Computed values

r2SCAN predicts that wurtz-stannite CdGeLi₂S₄ has an effective mass of electrons of 0.30 mₑ.
LAK gives HfO₈Si₂Th in I4̄m2 an effective mass of electrons of 1.94 mₑ.
PBEsol gives ordered Mg₀.₂Zn₀.₈S₀.₈Se₀.₂ in R3m an effective mass of electrons of 0.16 mₑ.
LDA gives Ga2Al2SbAs3 in R3m (remark: doubtful: the gap is so narrow that the bands may be inverted) an effective mass of electrons of 0.03 mₑ.
LDA predicts that AlGa3SeS3 in P3m1 (remark: doubtful) has an effective mass of electrons of 0.18 mₑ.
LDA gives a nanosheet of ordered W₀.₇₅Mo₀.₂₅S₁.₇₅Te₀.₂₅ in Cm (1-layer) an effective mass of electrons of 0.40 mₑ.
PBE predicts that Cs₂F₅HMn in I4mm (remark: doubtful) has an effective mass of electrons of 5.80 mₑ.
LDA predicts that a nanosheet of BN in Fmm2 (number of layers: 2) has an effective mass of electrons of 0.43 mₑ.
LDA predicts that P-AuBr has an effective mass of electrons of 0.43 mₑ.
PBEsol gives As₂BiO₁₀Sb in P1̄ an effective mass of electrons of 0.61 mₑ.
PBEsol gives ordered TiSn₀.₅Si₀.₅O₄ in I4̄m2 an effective mass of electrons of 1.15 mₑ.
PBEsol predicts that ordered GaAl₀.₇₅In₀.₂₅O₃ in R3 has an effective mass of electrons of 0.26 mₑ.
PBEsol gives Al₂As₆GaIn₃ in Pm (remark: doubtful: the gap is so narrow that the bands may be inverted) an effective mass of electrons of 0.03 mₑ.
LDA gives ordered As₂SSeBr₁.₅Cl₀.₅ in Pm an effective mass of electrons of 0.32 mₑ.
r2SCAN+D3(BJ) gives a nanosheet of ordered Hf₀.₈Zr₀.₂Se₂ in C2/m (number of layers: 2) (remark: doubtful) an effective mass of electrons of 0.39 mₑ.
revPBE predicts that O₄ScTa in Cmc2₁ has an effective mass of electrons of 2.22 mₑ.
r2SCAN+rVV10 predicts that 6R-I₂Pb in R3̄m has an effective mass of electrons of 0.36 mₑ.
r2SCAN+rVV10 predicts that a nanosheet of ordered HfSnS₁.₅Se₂.₅ in Cm (number of layers: 2) has an effective mass of electrons of 0.63 mₑ.
PBEsol+D3 gives Cd₄HgTe₆Zn in Pm an effective mass of electrons of 0.05 mₑ.
vdW-DF-cx gives BC₂P in P222₁ an effective mass of electrons of 0.39 mₑ.
GLLB-SC gives Bi₄I₄S₃Se in Pm an effective mass of electrons of 0.42 mₑ.
PBEsol predicts that ordered Al₂.₅Ga₀.₅N₂P in P31m has an effective mass of electrons of 0.21 mₑ.
r2SCAN+D3(BJ)-ATM gives AsF₂H₈P in Cm an effective mass of electrons of 0.61 mₑ.
r2SCAN predicts that Cs3La2LuS6 in C2/m (remark: doubtful) has an effective mass of electrons of 0.55 mₑ.